Simulation summary

When monoclinic YNbO4 (yttrium niobium oxide) [P2/c] is calculated with r2SCAN, the elastic constant (C46) is -2.3 GPa.

We ran r²SCAN+rVV10 on monoclinic intermetallic Sr2ErPaBi4 [P2/m] and found that its distance to the next valence band is 0.01 eV.

We ran r2SCAN on La3Pt2Ge3 [Cmcm] and found that its electrons per atom (filled shells, Ge 4s) is 1.4, its band centre from the Fermi level (filled shells, Ge 4s) is -8.48 eV, its electrons per atom (filled shells, Ge 4p) is 2.9 and its band centre from the Fermi level (filled shells, Ge 4p) is -2.44 eV.

When monoclinic Cu3(SeO3)2Cl2 [C2/m] is calculated with r²SCAN+rVV10 shifted to the HSE06 gap, the refractive index at 589 nm (at 55° from a) is 1.84, the refractive index at 589 nm (at 34° from c) is 2.19 and the refractive index at 589 nm (along b) is 2.24.

We ran r²SCAN shifted to the HSE06 gap on tetragonal MgSeO4 [I-4] and found that its refractive index at long wavelengths is 1.49, its electronic permittivity is 2.22, its refractive index at 589 nm is 1.50, its birefringence at long wavelengths is 0.013, its birefringence at 589 nm is 0.014 and its Abbe number is 57.

We ran r2SCAN on orthorhombic NiAl2Si2 (nickel aluminum silicide) [Immm] and found that its volume is 15.4 Å³/atom.

When orthorhombic NaYb2OsO6 (sodium ytterbium osmium oxide) [Pmn21] is calculated with r2SCAN, the sizes of spin moments (with spin-orbit coupling, Yb) is 0.72 μB, the sizes of spin moments (with spin-orbit coupling, Os) is 1.19 μB and the net spin moment (with spin-orbit coupling) is 1.09 μB per formula unit.

When orthorhombic Cs2TeO4 [Pnma] is calculated with r2SCAN, the bulk over shear modulus is 3.02, the longitudinal sound speed is 2.57 km/s, the transverse sound speed is 1.23 km/s, the mean sound speed is 1.39 km/s, the Debye temperature is 143 K and the minimum lattice thermal conductivity is 0.34 W/(m K).

When cubic CaNi4Sb12 (calcium nickel antimonide) [Im-3] is calculated with r2SCAN, the nearest neighbours (Ni–Sb) is 2.59 Å and the nearest neighbours (Ca–Sb) is 3.45 Å.

When Nb2Pd9Ga [P4/mmm] is calculated with r2SCAN, the states at the Fermi level is 0.76 per eV per atom.

We ran r2SCAN on KSr2IrH8 [P-3m1] and found that its formation energy is -0.57 eV/atom.

We ran r2SCAN on the Mössbauer hyperfine parameters of 197Au in cubic intermetallic PdPtAuBi [F-43m] and found that its quadrupole splitting (Au) is 0.00 mm/s.

When tetragonal LaNiPO [P4/nmm] is calculated with r2SCAN, the states at the Fermi level per eV per atom of its element (La 5d) is 0.13, the states at the Fermi level per eV per atom of its element (La 4f) is 0.047, the states at the Fermi level per eV per atom of its element (Ni 3d) is 0.56, the states at the Fermi level per eV per atom of its element (P 3p) is 0.47 and the states at the Fermi level per eV per atom of its element (O 2p) is 0.032.

When SrRhAl4 [Pmma] is calculated with r2SCAN, the colour CIELAB (L*) is 79, the colour CIELAB (a*) is 1, the colour CIELAB (b*) is -1 and the colour CIELAB (C*) is 2.

When tetragonal K2NaPuF8 (potassium sodium plutonium fluoride) [I4/mmm] is calculated with r²SCAN+U, the electrons per atom (filled shells, F 2p) is 5.5 and the band centre from the valence band top (filled shells, F 2p) is -1.52 eV.

When tetragonal intermetallic Ti5Fe4Au [P4/mmm] is calculated with r2SCAN, the plasma frequency is 3.73 eV, the rms Fermi velocity is 3.45 ×10⁵ m/s, the resistivity times mean free path is 14.3 ×10⁻¹⁶ Ω m², the lowest plasma frequency is 0.94 eV, the highest plasma frequency is 4.52 eV and the resistivity times mean free path along best axis is 9.87 ×10⁻¹⁶ Ω m².